| Crystal | Symmetry | Method | Result |
|---|---|---|---|
| KNaFeO3 | #15 | r2SCAN | mean-field estimate of the ordering temperature 297 K; ΘCW -308 K; spin-wave bandwidth 39 meV; maximum magnon velocity 16 km s⁻¹ |
| MgMn4O8 | #2 | r²SCAN+U | mean-field estimate of the ordering temperature 187 K |
| La3BeCrS7 | #173 | r2SCAN | mean-field estimate of the ordering temperature 176 K; ΘCW -135 K; spin-wave bandwidth 35 meV; maximum magnon velocity 16 km s⁻¹ |
| RbKFeO3 | #2 | r2SCAN | mean-field estimate of the ordering temperature 344 K; ΘCW -344 K; spin-wave bandwidth 46 meV; maximum magnon velocity 18 km s⁻¹; velocity of the slowest spin waves 0.43 km s⁻¹ |